| Formula | Space group | System | Functional | Remark | Result |
|---|---|---|---|---|---|
| pristine (111) facet of Rh | - | ordered monolayer of the thiol C11H25NS (R-SH → RS* + ½ H2, R = 11-aminoundecyl) | r²SCAN+rVV10 on rev-vdW-DF2 geometries | this kind of calculation missed its lab check | coverage Γ of lowest E per molecule (tested at 4.02, 4.6 and 5.36) 4.02 molecules/nm² |
| decomposition of *(CH3)2NNH2 to *N(CH3)2 and *NH2 on CO-modified Ir(111) (CO coverage 7.8 nm⁻²) | - | 1.03 nm² cell | r²SCAN+rVV10//rev-vdW-DF2 | the same calculation in rev-vdW-DF2 missed its lab check on clean surfaces' barriers; the layer rearranges into a higher form than its reference, and a lower one may exist; any barrier to entering the layer is left out | E_a,app (from the gas-phase reactant) -0.73 eV |
| monoclinic ZrO2 | P21/c | Se on O's site, on the O site with 3 Zr neighbours at a mean 2.09 Å, net spin 1 μB at charge +1 and 0 μB at charge 0 | HISS + one-dimensional multiphonon theory with HSE06 coupling | it has rearranged away from the named sites; one charge is never the lowest (negative U); from an extrapolated curve; other routes probably dominate; depends on where the coupling is taken; such values missed their lab check badly, and real capture can be far faster | direct nonradiative multiphonon electron capture cross section at T = 300 K, initial charge state +1 2.3e-22 cm² |
| reaction SiF3-OZr(OH)3 + HF + H3O⁺ (aqueous Si–O cleavage, Zr silicate cluster model) | - | 3 further explicit waters, etchant at 1 mol/L, its parts already together, associative path | B3LYP-D4/C-PCM | this method missed its lab check; the metal has fewer neighbors than in many solids, so may react far more easily than its film; the metal may hold too few waters; forms with a further bridge, which can be much lower, were left out | ΔG(lower → upper point) at T = 25 °C using the barrier-determining pair from ωB97M-V 44.9 kJ mol⁻¹ |